NiCoSi4 (nickel cobalt silicide) in P4/mmm, no. 123 by WC -> average DOS within approximately ±0.2 eV of the Fermi level 0.182 states/eV per atom